WC run on SrAuIn (Pnma), +0.75% isotropic strain within the (001) plane finished: electronic density of states near the Fermi level (within about 0.4 eV) = 0.503 states/eV per atom
HSE run on ZrRhGa (Pnma) finished: electronic density of states near the Fermi level (within about 0.4 eV) = 0.355 states/eV per atom, energy relative to the P-62m phase = 39.13 meV atom⁻¹
GGA-PBEsol run on Ag7Co2Sn2Sb (P-3m1), at 12 GPa finished: electronic density of states near the Fermi level (within about 0.4 eV) = 0.626 states/eV per atom, spin polarization P close to the Fermi level = -15.33 %, largest local magnetic moment (spin contribution) = 0.260 μB
mBEEF run on TaMo3S7Te (P3m1) finished: electronic density of states near the Fermi level (within about 0.4 eV) = 0.237 states/eV per atom
LDA run on Pt3Rh2CuAl6 (Cmmm) finished: electronic density of states near the Fermi level (within about 0.4 eV) = 0.314 states/eV per atom
GGA-PBEsol run on Ba4NiBiO8 (Cmmm), +4.5% uniaxial strain parallel to [001] finished: electronic density of states near the Fermi level (within about 0.4 eV) = 0.321 states/eV per atom, strain-induced change in total energy = 13.27 meV atom⁻¹, uniaxial stress σ (positive in tension) = 5.946 GPa
r²SCAN+SOC run on TaRuCu3Pt (Cm), Cm ordering, 42% unlike pairs finished: electronic density of states near the Fermi level (within about 0.4 eV) = 0.670 states/eV per atom
r²SCAN run on MoReS2Te2 (Imm2), +1.6% isotropic strain within the (001) plane finished: electronic density of states near the Fermi level (within about 0.4 eV) = 0.422 states/eV per atom, strain-induced change in total energy = 3.010 meV atom⁻¹, mean in-plane stress σ∥ (positive = tensile) = 1.132 GPa
GGA-PBEsol run on V3MnGa2C2 (P-3m1), P-3m1 ordering, 0% unlike pairs finished: electronic density of states near the Fermi level (within about 0.4 eV) = 0.572 states/eV per atom, spin polarization P close to the Fermi level = -1.57 %, largest local magnetic moment (spin contribution) = 2.122 μB, energy relative to the ordered P3m1 structure = -9.704 meV atom⁻¹
r²SCAN run on CoPd4In3 (P2/m), -0.8% isotropic strain within the (001) plane finished: electronic density of states near the Fermi level (within about 0.4 eV) = 0.388 states/eV per atom, largest local magnetic moment (spin contribution) = 1.962 μB, strain-induced change in total energy = 1.197 meV atom⁻¹, mean in-plane stress σ∥ (positive = tensile) = -1.364 GPa
r²SCAN+D3(BJ) run on CaSn2Cd3O6 (P4mm) finished: electronic density of states near the Fermi level (within about 0.4 eV) = 0.124 states/eV per atom
LDA run on Pd3TaTeSe7 (Pm), -1.2% uniaxial strain parallel to [001] finished: electronic density of states near the Fermi level (within about 0.4 eV) = 0.437 states/eV per atom